DFT results

α-Al₂O₃, Cr dopant on an Al site, charge -2, spin 5/2, about C3 symmetry, nucleus: Al with 6 O at 1.80 to 2.10 Å, 2.87 Å from the atom with the most spin, mean of 3 alike by r2SCAN on HSE06 geometries (remark: the isotropic part lacks core polarization) -> a_iso(²⁷Al) 0.52 MHz, axial part b of the aluminum-27 hyperfine interaction (A∥ = A_iso + 2b) 0.77 MHz
the reaction Ir(Me-amd)(CO)2* + O* → Ir(CH3NC(CH3)NCH2)(CO)2* + OH* on Ir(111) precovered with 7.4 O per nm², 1.61 nm² cell, Me-amd: N,N'-dimethylacetamidinate by harmonic transition-state theory on r2SCAN+rVV10//rev-vdW-DF2 (remark: the same calculation in rev-vdW-DF2 missed its lab check on clean surfaces' barriers; may be too fast, as any rise to the separated fragments isn't counted) -> 200 °C forward rate constant per site at unit coverages, log10(k/s⁻¹) 3.5, 300 °C forward rate constant per site at unit coverages, log10(k/s⁻¹) 5.5, 400 °C forward rate constant per site at unit coverages, log10(k/s⁻¹) 6.9
a single Ag adatom at a B step (with a triangular microfacet) of Zn(0001) by transition-state theory on PBEsol with r2SCAN+rVV10's prefactor (remark: the same calculation in r2SCAN+rVV10 missed its lab check on barriers; only a scale, as the barrier is under 3 kT) -> hopping rate per path for step descent at 100 °C 1e+11 s⁻¹, hopping rate per path for step descent at 250 °C 2.3e+11 s⁻¹, hopping rate per path for step descent at 400 °C 3.5e+11 s⁻¹
H_i near the SiO₂/4H-SiC(0001) and (000-1) interfaces (structure model 3), 3.1 Å into the amorphous SiO₂ from interface 1, the Si face, (0001), of 4H-SiC against SiO₂, bonded to 1 O at charge +1, bonded to 1 Si at charge -1 by TASK (remark: one site in one model; shallow levels aren't counted; its rebonding leaves an atom further out short of a bond; the defect moves or rebonds away from this site; its depth differs with its charge) -> lowest-formation-energy charge state with the Fermi level at the valence band edge of 4H-SiC 1 e, lowest-formation-energy charge state at the 4H-SiC conduction band minimum -1 e
reaction NiCp(NO)* → Ni(Cp)* + NO* on Ni/Si-terminated NiSi(111) precovered with 1.9 (Cp) per nm², 1.54 nm² surface supercell by RPBE//rev-vdW-DF2 -> activation energy (Ea) relative to the adsorbed reactant state 0.29 eV, ETS relative to the gas-phase reactant -0.72 eV
zinc-blende CdTe in F-43m, cubic, missing Te atom, charge +2, atom: Cd with 3 Te at 2.76 Å, 3.6 Å from the defect by HSE06 ΔSCF on r2SCAN geometries (remark: such values missed their lab check, which had only other elements) -> Cd 3d core-level shift relative to the perfect crystal 0.98 eV
1.56 at.% S-substituted Ge (Fd-3m, impurity density 6.8×10²⁰ cm⁻³), periodic charge-neutral doping, pristine r2SCAN lattice constants, SOC not included, using the L-valley conduction band edge by DFT (r2SCAN) (remark: not checked against measurements; its carriers are neither clearly free nor bound) -> shift of the valence band maximum on doping, referenced to the host atomic cores -0.116 eV, unfolded weight at the valence band edge Ev 94 %, fraction of the valence band edge state on sulfur 1.9 %, doping-induced conduction band edge shift (aligned at the host cores) -0.125 eV, Bloch spectral weight of the CB edge 92 %, proportion of the CBM wavefunction residing on S 1.8 %
amorphous HfO₂ surface with OH at an areal density of 6.7 nm⁻², F atom (in CHF2; bonded to C, and to Hf of the surface) of reacted CF2 (turned into CHF2 (with H from the slab, on Hf and O)), coverage = 0.84/nm2 by r2SCAN on r2SCAN+rVV10 geometries (remark: one small patch, and a learned potential made the glass; other products may be lower) -> ground-state partial charge on F from Bader analysis -0.66 e, atoms-in-molecules (AIM) charge on F with the core vacancy present and its charge counted 0.04 e, adsorbate's uptake of Bader electrons in response to core ionisation (overstates the charge transfer) 0.23